Calculated properties

PBEsol gives CuIr3La4 in No. 25 an electronic density of states near the Fermi level (within about 0.4 eV) of 0.555 states/eV per atom.